Compound	Space group	System	Method	Remark	E_vac − EF [eV]	measured
Ag8As(100) surface	No. 139	13.0 Å thin film	r²SCAN	-	4.10	-
Sn2Al3RhSc3(10-10) surface	No. 189	6.0 Å thin film	r2SCAN+D3(BJ)+SOC	-	3.88	-
CuGd	-	slab model of the (110) surface, about 12 Å thick, with indium in place of the outermost copper	GGA-PBEsol	-	3.45	-
Mg5Rh4Pd	P4/mmm	(110) surface, 6.6 Å film	MS1	-	4.36	-
AgTi3Te6(11-20) surface	No. 148	6.6 Å thin film	HSEsol	-	4.77	-
WTaN(10-10) surface	No. 157	18.0 Å thin film	HSE06	-	4.27	-
Sc2YTe4(001) surface	No. 12	19.2 Å thin film	OFR2	-	4.58	-
ZnAgZr4(110) surface	No. 123	9.2 Å thin film	GGA-PBEsol	-	4.09	-
SnPt2MgSr(100) surface	No. 119	8.7 Å thin film	TM	-	3.62	-
Pd(0001) surface	No. 166	6.8 Å thin film	rVV10	-	5.56	Pd (Fm-3m): work function = 5.22 eV (polycrystal, photoelectric effect)
VTiC2(11-20) surface	No. 194	7.4 Å thin film	HSE06	doubtful: the cells may be in different spin or electronic states, so their differences needn't come from the stated change	4.16	-
Al2Ni	-	slab model of the (100) surface, ~8 Å slab cut parallel to the {100} planes of the tetragonal parent structure	r2SCAN+rVV10	-	4.70	-